Computed values

We ran DD-RSH-CAM with spin-orbit coupling on ordered InI0.5Cl0.5 (R-3m) and found that its computed bandgap energy is 1.40 eV.
When In2Sn17 (P1) is calculated with r2SCAN, the magnetic moment is 0.00 μ_B/atom.
As measured, BiSe (P-3m1) has a formation enthalpy of -48.1 kJ/mol (298.15 K, direct synthesis calorimetry). We ran r²SCAN+rVV10 on rock salt BiSe and found that its formation enthalpy is -0.15 eV/atom.
When LiNb3P4 (R3m) is calculated with r2SCAN, the atomic volume is 16.4 Å3/atom.
When RbAu (Cmcm) is calculated with r²SCAN+rVV10, the effective mass of electrons is 0.21 mₑ.
We ran r²SCAN+rVV10 on Zr2Rh (I4/mmm) and found that its spectrally averaged (700–1350 nm) volume-normalised absorption of a small nanosphere in water is 4.5 μm² per μm³ and its spectrally averaged (400–700 nm) volume-normalised absorption of a small nanosphere in water is 12.5 μm² per μm³.
When pyrargyrite Ag3SbS3 (R3c) is calculated with r²SCAN+rVV10, the magnetic moment is 0.00 μ_B/atom.
As measured, ZnGeAs2 (chalcopyrite, I-42d) has a band gap of 1.15 eV (at Γ). When ZnGeAs2 (P-4m2) is calculated with HSE06, the computed bandgap energy is 0.19 eV.
When In2Sn2Te5 (P-3m1) is calculated with r2SCAN, the integrated solar absorptance A_sol of an optically flat surface is 48 %, the −ε1/ε2 at 800 nm is 0.00, the R at 800 nm is 47 % and the visible light transmittance of a film 10 nm thick is 21 %.
We ran PBEsol on Li6BaZn2 (P4/mmm) and found that its magnetic moment is 0.00 μ_B/atom.
When RbZnAsO4 (P2_1) is calculated with r2SCAN, the mean refractive index change per unit pressure is 10.17 10⁻³ per GPa, the largest stress-optical coefficient is 11.63 per TPa, the maximum acousto-optic figure of merit M2 for longitudinal waves is 7.38 10⁻¹⁵ s³/kg and the max. Brillouin FOM (n⁷p²/ρv) is 126.8 10⁻⁹ m² s/kg.
When Tl2SeI2Br4 (I4/m) is calculated with HSE06, the computed Eg (direct) is 2.28 eV.
When rhombohedral CsGeBr3 is calculated with GW (G₀W₀@r²SCAN), the computed bandgap energy is 2.20 eV.
When BaMgHF3 (Cmc2_1) is calculated with r²SCAN+rVV10, the maximum electromechanical coupling coefficient k_t² is 6.7 %, the maximum longitudinal piezoelectric strain coefficient is 10.2 pC/N, the e33,max is 0.77 C/m², the highest e31,f of a substrate-clamped film is 0.46 C/m², the maximum longitudinal piezoelectric voltage coefficient is 105.6 mV m/N and the max. harvester FoM e31,f²/ε is 2.3 GPa.
We ran r2SCAN on LaAu5In (I-4m2) and found that its magnetic moment is 0.00 μ_B/atom.
When NbOCl2 (C2) is calculated with r2SCAN, the high-frequency relative permittivity is 4.85.